Q: What does PET-OMat-S (machine-learned potential) give for SiSn [#166]?
A: The C44 is 21.83 GPa, the ν (Hill average) is 0.312, the Vickers hardness predicted by an empirical model is 3.101 GPa, the longitudinal wave velocity of the polycrystalline aggregate is 4.124 km/s, the transverse acoustic velocity v_T in polycrystalline form is 2.157 km/s and the θ_D^el is 237.7 K.

Task: estimate the SevenNet-0 (machine-learned potential) result for Co7MgO8 [#156] (remark: not the ground state).
Answer: C44 22.63 GPa, ν (Hill average) 0.390, longitudinal wave velocity of the polycrystalline aggregate 5.297 km/s, transverse acoustic velocity v_T in polycrystalline form 2.252 km/s and θ_D^el 328.9 K

Q: What does PET-OMat-S (machine-learned potential) give for AlB2-type TaB2 [#191]?
A: The C44 is 223.7 GPa, the ν (Hill average) is 0.221, the longitudinal wave velocity of the polycrystalline aggregate is 6.781 km/s, the transverse acoustic velocity v_T in polycrystalline form is 4.058 km/s and the θ_D^el is 637.7 K.
In experiments on TaB2 (P6/mmm), the Debye temperature is 452 K (calorimetric, low temperature, acoustic modes only convention, low-temperature heat capacity).

Task: estimate the Stillinger-Weber (force field) result for ZnCd2SeTe2 [#156].
Answer: C44 22.37 GPa, ν (Hill average) 0.294, longitudinal wave velocity of the polycrystalline aggregate 3.783 km/s, transverse acoustic velocity v_T in polycrystalline form 2.042 km/s and θ_D^el 218.5 K

Q: What does MACE-MPA-0 (machine-learned potential) give for LaNbC2 [P4/mmm]?
A: The C44 is 96.18 GPa, the ν (Hill average) is 0.278, the longitudinal wave velocity of the polycrystalline aggregate is 6.434 km/s, the transverse acoustic velocity v_T in polycrystalline form is 3.570 km/s and the θ_D^el is 481.1 K.

Q: What does SevenNet-l3i5 (machine-learned potential) give for NbHfPb2O6 [#87]?
A: The C44 is 30.70 GPa.

Q: What does PET-OMat-S (machine-learned potential) give for SnAlCr4C2 [#187]?
A: The C44 is 51.43 GPa.

Task: estimate the PET-MAD-S 1.6 (machine-learned potential) result for AgSrSeBr [#129].
Answer: C44 11.96 GPa, ν (Hill average) 0.336, longitudinal wave velocity of the polycrystalline aggregate 3.105 km/s, transverse acoustic velocity v_T in polycrystalline form 1.542 km/s and θ_D^el 173.5 K

Task: estimate the PET-OMat-S (machine-learned potential) result for IrCu3 [I4/mmm].
Answer: C44 89.92 GPa, ν (Hill average) 0.369, longitudinal wave velocity of the polycrystalline aggregate 4.458 km/s, transverse acoustic velocity v_T in polycrystalline form 2.034 km/s and θ_D^el 293.0 K

Q: What does PET-MAD-S 1.6 (machine-learned potential) give for Bi2O2Se [#139]?
A: The C44 is 12.63 GPa.

Q: What does PET-OMAD-S+D3(BJ) (machine-learned potential) give for In3GaSe3S [P3m1]?
A: The C44 is 11.03 GPa.

Task: estimate the MACE-MPA-0 (machine-learned potential) result for AuAg2In [P-6m2].
Answer: C44 22.37 GPa, ν (Hill average) 0.392, longitudinal wave velocity of the polycrystalline aggregate 2.928 km/s, transverse acoustic velocity v_T in polycrystalline form 1.235 km/s and θ_D^el 154.3 K

Task: estimate the SevenNet-0 (machine-learned potential) result for Sn2ZnMgO6 [#146].
Answer: C44 38.57 GPa, ν (Hill average) 0.340, longitudinal wave velocity of the polycrystalline aggregate 5.961 km/s, transverse acoustic velocity v_T in polycrystalline form 2.932 km/s and θ_D^el 430.2 K

Q: What does GGA-PBEsol give for hcp Pt [#194]?
A: The C44 is 19.48 GPa.

Q: What does GGA-PBEsol give for Ru2WLi [#225]?
A: The C44 is 98.47 GPa, the ν (Hill average) is 0.323, the longitudinal wave velocity of the polycrystalline aggregate is 5.542 km/s, the transverse acoustic velocity v_T in polycrystalline form is 2.835 km/s and the θ_D^el is 398.1 K.

Task: estimate the GGA-PBE result for Al2RhRu [#225].
Answer: C44 116.0 GPa, ν (Hill average) 0.256, longitudinal wave velocity of the polycrystalline aggregate 6.724 km/s, transverse acoustic velocity v_T in polycrystalline form 3.850 km/s and θ_D^el 535.2 K

Q: What does PET-MAD-S 1.6 (machine-learned potential) give for Hg5S4Se [#160]?
A: The C44 is 10.49 GPa, the ν (Hill average) is 0.389, the longitudinal wave velocity of the polycrystalline aggregate is 3.029 km/s, the transverse acoustic velocity v_T in polycrystalline form is 1.290 km/s and the θ_D^el is 145.0 K.

Task: estimate the GGA-PBE result for ZrHfO4 [#115] (remark: doubtful).
Answer: C44 -2.76 GPa

Task: estimate the EAM (force field) result for L10 FePd.
Answer: C44 85.22 GPa, ν (Hill average) 0.357, longitudinal wave velocity of the polycrystalline aggregate 4.971 km/s, transverse acoustic velocity v_T in polycrystalline form 2.346 km/s and θ_D^el 331.2 K

Q: What does GGA-PBE give for PbCuLiN2 [#115]?
A: The C44 is 23.18 GPa, the ν (Hill average) is 0.315, the longitudinal wave velocity of the polycrystalline aggregate is 4.253 km/s, the transverse acoustic velocity v_T in polycrystalline form is 2.210 km/s and the θ_D^el is 308.1 K.

Task: estimate the MACE-MPA-0 (machine-learned potential) result for MgCd4O5 [R-3m].
Answer: C44 46.41 GPa, ν (Hill average) 0.329, longitudinal wave velocity of the polycrystalline aggregate 5.160 km/s, transverse acoustic velocity v_T in polycrystalline form 2.603 km/s and θ_D^el 371.4 K

Q: What does PET-OMat-S (machine-learned potential) give for Ir5B4 [P63/mmc]?
A: The C44 is 171.0 GPa.

Task: estimate the MACE-MPA-0 (machine-learned potential) result for NbBaO2S [#123].
Answer: C44 31.00 GPa, ν (Hill average) 0.296, longitudinal wave velocity of the polycrystalline aggregate 5.781 km/s, transverse acoustic velocity v_T in polycrystalline form 3.114 km/s and θ_D^el 399.3 K

Q: What does MACE-MPA-0 (machine-learned potential) give for TaVC2 [#174]?
A: The C44 is 72.57 GPa and the ν (Hill average) is 0.409.